Simulation summary

Crystal, Symmetry, System, Method, Remark, Result
beta-silicon nitride, "P63/m, hexagonal", "O–O defect pair (O(i)–O(i)), net magnetization 0 μB (q = -2), 1 μB (q = -3), metastable geometry for q = -2", HISS, "a lower electronic state was found; one charge is never the lowest (negative U); the pair isn't bound at some charges; from an extrapolated curve; such barriers missed their lab check, and real ones can be far lower", "ΔE_b for e⁻ capture (Marcus), initial charge state -2 0.08 eV"
alpha-quartz SiO2, P3221, "Ge on Si's site next to a vacancy of O, net spin 0 μB at charge +2 and 1 μB at charge +1", r²SCAN, "one charge is never the lowest (negative U); an unsure charge correction; the carrier changes its orbital on the way; one vibration describes it poorly; such barriers missed their lab check, and real ones can be far lower", "ΔE_b for e⁻ capture (Marcus), initial charge state +2 0.83 eV; hole capture barrier E_b (classical, CCD, initial charge state q = +1) 0.08 eV; nonradiative hole capture barrier in the Marcus approximation, charge state +1 before capture 0.13 eV"
diamond cubic silicon, -, "In–O defect pair (In(Si)–O(i)), spin state with total moment 1 μB for defect charge 0 and 0 μB for defect charge -1", HISS, "the pair isn't bound at some charges; one vibration describes it poorly; such barriers missed their lab check, and real ones can be far lower", "ΔE_b for e⁻ capture (Marcus), initial charge state 0 0.20 eV; nonradiative hole capture barrier in the Marcus approximation, charge state -1 before capture 0.01 eV"
3C-SiC, F-43m, "Co on Si's site, net spin 0 μB at charge +1 and 1 μB at charge 0", r²SCAN, "such barriers missed their lab check, and real ones can be far lower", "ΔE_b for e⁻ capture (Marcus), initial charge state +1 0.22 eV; hole capture barrier E_b (classical, CCD, initial charge state q = 0) 0.39 eV; nonradiative hole capture barrier in the Marcus approximation, charge state 0 before capture 0.32 eV"
zinc-blende gallium arsenide, -, "Ta interstitial defect (Ta(i)), spin state with total moment 3 μB for defect charge +2 and 2 μB for defect charge +1", DD-r2SCAN, "such barriers missed their lab check, and real ones can be far lower", "ΔE_b for e⁻ capture (Marcus), initial charge state +2 0.11 eV; hole capture barrier E_b (classical, CCD, initial charge state q = +1) 0.80 eV; nonradiative hole capture barrier in the Marcus approximation, charge state +1 before capture 0.63 eV"
m-zirconium dioxide, -, "As replacing O (AsO), 3-fold Zr-coordinated O site, mean distance 2.09 Å, total magnetic moment 0 μB for q = +3 and 1 μB for q = +2, metastable configuration for q = +3", DD-r2SCAN, "it has rearranged away from the named sites; one charge is never the lowest (negative U); other motions may carry the capture; the host also self-traps holes; such barriers missed their lab check, and real ones can be far lower", "nonradiative hole capture barrier in the Marcus approximation, charge state +2 before capture 0.42 eV"